- trigonal In2AlGaSSe3 (#156): PBE+D3(BJ) V/N 26.0 Å³ per atom
- monoclinic CrB3P (#14): GGA-PBE V/N 9.1 Å³ per atom